According to HSE06, lanthanum beryllate (C2/c) has an electronic contribution to the dielectric constant of 4.01, a refractive index (RI) of 2.00, a birefringence of 0.073, a below-gap reflectance of 0.111 and an electronic polarizability α_e of 12.3 Å³ per formula unit.